crystal & space group & theory & C$_{44}$ [GPa] & ν (Hill average) & polycrystalline P-wave velocity [km s⁻¹] & polycrystalline transverse sound velocity [km s⁻¹] & Θ$_D$ (elastic) [K] \\
\hline
SbAlO$_3$ & #160 & HSE06 & 33.86 & 0.303 & 5.596 & 2.974 & 440.2 \\